Simulation summary

the surface reaction (CH3)2NNH2_ads → CH3N(CH2)NH2_ads + H_ads on Ir(111) with 7.8 × 10¹⁴ cm⁻² of preadsorbed CO (slab cell with a surface area of 1.03 nm²) was studied in harmonic transition-state theory on RPBE//rev-vdW-DF2 (remark: the layer rearranges into a higher form than its reference, and a lower one may exist; may be too fast, as any rise to the separated fragments isn't counted; the reactant is unbound in this method, so this means little), where its log10 of the forward rate constant in s⁻¹ (200 °C) equals 0.2, its log10 of the forward rate constant in s⁻¹ (300 °C) equals 2.5 and its log10 of the forward rate constant in s⁻¹ (400 °C) equals 4.0.